DFT results

Formula  Case  Method  Remark  Activation energy of the single wall step that crosses the defect, taken in the easier direction [eV]  Eb (wall step through the defect, harder direction) [eV]  Overall DW propagation barrier across the defect site (easier direction) [eV]  Largest overall uphill energy for the domain wall to get past the defect, harder of the two directions [eV]
missing O atom at the (010) 180° domain wall of ferroelectric orthorhombic HfO₂ (space group Pca2₁)  with the tetragonal pattern reversed and the polar layers in register, which is locally Pbca, at -2% biaxial strain across the polar axis, charge +2, defect at (0.25, 0.75, 0.25) of the non-polar parent's cell, 3-fold O site, one defect per 52 Å² of wall, wall moving with oxygen crossing the cation plane  PBEsol on r2SCAN+rVV10 geometries  not checked against measurements; uncorrected for its images' field, which can attract the wall  0.876  0.977  1.028  1.028
Zr on the Zn site at the 180° domain boundary on the (213̄0) plane in wurtzite ZnO  stepped IDB* (a kink each 2½ cells), propagating through movement of those kinks, net defect charge +2, one defect in each 89 Å² of wall  LDA on r2SCAN+rVV10 geometries  not checked against measurements; uncorrected for its images' field, which can attract the wall  0.092  0.094  0.806  0.806